Calculated properties

At the r2SCAN-L level, ordered InTe0.5S0.5 (Ima2) shows a calculated band gap of 0.21 eV.